Computed values

Q: What does rVV10 give for MgSn4ZnO6 (space group Cm)?
A: The cell volume per atom is 18 Å³ per atom.

Task: estimate the r2SCAN+D3(BJ) result for NbW2S3Te2Se (space group Cm).
Answer: cell volume per atom 21 Å³ per atom

Task: estimate the DFT-PBEsol result for Hf4NiSi (space group P4/mcc).
Answer: cell volume per atom 18 Å³ per atom

Task: estimate the DFT-PBEsol result for Ba3Pd2Ag7 (space group R-3m).
Answer: cell volume per atom 22 Å³ per atom